First-principles data

HfCuSiAs (P4/nmm) by DFT-r2SCAN → volume per atom 15.8 Å3/atom